crystal  symmetry  functional  remark  energy of mixing ΔE$_{mix}$ (reference states: HfZr$_3$Pd$_2$ and TiZr$_3$Pd$_2$, both in space group P4mm) [meV per atom]
tetragonal ordered Hf$_{0.25}$Ti$_{0.25}$Zr$_{1.5}$Pd  I4mm, no. 107  LAK  doubtful: it includes the strain energy of another functional's geometry  3.223